DFT results

Mo1 Se1 Te1, isolated sheet, bilayer, parallel stacking, Se over Te | PBE+D3(BJ) (remark: doubtful) | E_vac − E_VBM 4.18 eV